Calculated properties

crystal & symmetry & case & observed & theory & remark & result \\
\hline
NaBa16Cu15O24 & Cm & - & - & r2SCANh & - & calculated energy band gap 3.06 eV \\
(110)-oriented zinc-blende Ge₀.₅Si₀.₅ surface & - & - & - & HSE06, as a correction to r2SCAN+rVV10 & - & HSE06 depth of the valence band maximum below the vacuum level 5.13 eV; electron affinity (EA) from the HSE06 hybrid functional 4.04 eV \\
FeDyO₃ orthoferrite & - & - & saturation magnetisation = 0.0128 T (orthoferrite, weak net moment) & r2SCAN meta-GGA & 4f moments left out & maximum local magnetic moment 3.80 Bohr magnetons; magnetisation μ0M 0.00 T; magnetic energy difference ΔE = E_other − EFM (lowest-energy other order) -281 meV per magnetic atom \\
Zn5Te4Se & P3m1 & interstitial P & - & r2SCAN+rVV10 & - & binding energy for single-P insertion -2.38 eV; relaxation volume Ω_rel of an interstitial phosphorus atom 23.0 Å³; change in total magnetization of the cell upon insertion of one P atom 1 Bohr magnetons \\
CdAg₂GeS₄ & #33 & In replacing Ge (In_Ge) & - & r2SCAN, against HSE06's band edges & - & donor level below the CBM 1.78 eV; acceptor CTL w.r.t. VBM 0.22 eV; depth of the deepest CTL from the closest band edge 0.22 eV \\
(100)-oriented Al₈Fe₄Zr surface & #139 & - & - & RPBE & - & adsorption energy of atomic oxygen at the GGA-RPBE level -1.66 eV; adsorption energy of atomic nitrogen at the GGA-RPBE level -1.05 eV; DFT-RPBE ΔΔE_ads(N − O) 0.614 eV \\
ScY₇Lu₈O₂₄ & #164 & - & - & r2SCAN0 & - & heat of formation -3.81 eV atom⁻¹ \\
(112)-oriented Al₁₁GaSr₈O₂₄Se₂ surface & #81 & - & - & r2SCAN meta-GGA & - & E_surf 1.31 J m-2 \\
MgGeAs2 & I-42d & - & - & the study of doping limits (r2SCAN, against HSE06's band edges) & - & p-type Fermi level limit above Ev 0.15 eV; n-type doping limit below the CBM 0.10 eV \\
MgCu₂GeTe₄ & #121 & neutral Cu vacancy defect (Vac_Cu), Cu-rich & - & r2SCAN meta-GGA & - & energy of formation 0.28 eV \\
SnGa₄Sb₂Se & #121 & Ge replacing Sb (Ge_Sb) & - & a hydrogen-like model (on r2SCAN+rVV10's band mass) & a hydrogen-like estimate & acceptor CTL w.r.t. VBM 0.02 eV; depth of the deepest CTL from the closest band edge 0.02 eV \\
LuAg8Zn16Al7O32 & I-42m & - & - & r2SCANh & - & total magnetic moment per atom 0.00 μ_B/atom \\